First-principles data

Q: What does HSE give for HfNiGe [F-43m]?
A: The calculated smallest direct gap is 1.679 eV.

Q: What does DFT-LDA give for a two-dimensional crystal of NbSnS2Se2 (fixed VSnS2Se2 cell)?
A: The mean distance to the nearest neighbour is 2.489 Å, the height between the outermost atoms is 3.179 Å and the mean distance from the Nb site to its 6 nearest neighbours is 2.504 Å.

Task: estimate the SevenNet-l3i5 (machine-learned potential) result for HfZrGe2O8 [I-4] (+1.5% biaxial strain in the (100) plane).
Answer: energy relative to the unstrained cell 4.867 meV/atom and mean in-plane stress, positive in tension 4.797 GPa

Task: estimate the GGA-PBEsol result for ordered Si0.5Ge0.5 [P3m1] (under 2 GPa pressure).
Answer: lowest optical phonon at the zone centre (negative if imaginary) 52.04 cm⁻¹

Task: estimate the RPBE result for ordered Hg0.5Zn0.5Se [P3m1] (remark: without LO-TO splitting).
Answer: top optical phonon 182 cm-1

Q: What does optB88-vdW give for LaRu2Cd2B [P4/mmm]?
A: The calculated band gap is 0.00 eV.

Task: estimate the GGA-PBEsol result for ScGa3Al2N6 [P3m1] (under 4 GPa pressure).
Answer: volume 11.3 Å³/atom

Task: estimate the r²SCAN result for ordered BaZr0.5Ti0.5O3 [P4/mmm] (-0.8% [110] uniaxial strain).
Answer: mean transverse strain 0.192 %

Task: estimate the PET-MAD-S 1.6 (machine-learned potential) result for ScZnAlO4 [R3m] (-2% biaxial strain in the (0001) plane).
Answer: energy relative to the unstrained cell 8.523 meV/atom and mean in-plane stress, positive in tension -6.698 GPa

Q: What does SCAN give for Li2CdSiO4 [C2221] (remark: doubtful)?
A: The hole mass (harmonic mean over directions) is 2.598 m_e.

Task: estimate the GGA-PBEsol result for Li2GaBO4 [C2/m].
Answer: calculated smallest direct gap 3.634 eV

Task: estimate the r2SCANh result for AgCuCl2 [R3m].
Answer: calculated smallest direct gap 1.489 eV

Task: estimate the HSE06@PBE result for CdZnTe2 [R3m].
Answer: calculated band gap 1.34 eV

Task: estimate the r²SCAN result for PSN (Pb2ScNbO6) [P4/mmm] (fixed Ba2ScNbO6 cell) (remark: doubtful).
Answer: mean electron mass 0.48 m_e

Task: estimate the optB88-vdW result for ordered Cd0.75Hg0.25Te [Pm] (+3% [010] uniaxial strain).
Answer: volume 37.3 Å³/atom

Task: estimate the HSE result for Li3BaGaTe4 [P-43m].
Answer: calculated smallest direct gap 2.139 eV

Task: estimate the SevenNet-0+D3(BJ) (machine-learned potential) result for yttrium orthoniobate (YNbO4) [P-4m2].
Answer: energy of formation -2.97 eV/atom

Q: What does GGA-PBE give for InS [Pnnm]?
A: The bulk modulus is 18 GPa.

Task: estimate the AM05 result for LaLuTaNbO8 [P2] (+1% biaxial strain in the (010) plane).
Answer: hole mass (harmonic mean over directions) 1.911 m_e

Task: estimate the GGA-PBEsol result for InTaN2O [C2/m].
Answer: density 9.316 g/cm³, mean distance to the nearest neighbour 2.055 Å, lattice constant a 7.732 Å, lattice constant b 7.872 Å, lattice constant c 5.377 Å and β of the conventional cell 132.2 °

Q: What does GGA-PBEsol give for a two-dimensional crystal of ordered As2Se1.5S1.5 (ε = +4% along the shortest lattice translation, zero transverse strain) (remark: doubtful)?
A: The ionization energy is 5.50 eV.

Q: What does GGA-PBEsol give for Ni3SeO6 [R3] (+1% (10-10) biaxial strain, out-of-plane dimension fixed) (remark: not the ground state)?
A: The net moment is 0.59 μB/atom.

Task: estimate the r²SCAN result for a two-dimensional crystal of NbWReS6 (+3.6% equibiaxial in-plane strain).
Answer: electron affinity 5.05 eV

Q: What does PBE+D3(BJ) give for ordered In0.5Ga0.5S0.25Se0.75 [P3m1]?
A: The hole mass (harmonic mean over directions) is 0.193 m_e, the shear modulus (Hill average) is 16.55 GPa, the Young's modulus (Hill average) is 41.73 GPa, the elastic constant C11 is 77.63 GPa and the elastic constant C12 is 22.76 GPa.